Simulation summary

CdSb2O6 (space group P312) / DFT (r2SCAN) / mass density 6.64 g/cm³ / energy relative to competing phases 10 meV/atom / cohesive energy Ec 4.11 eV atom⁻¹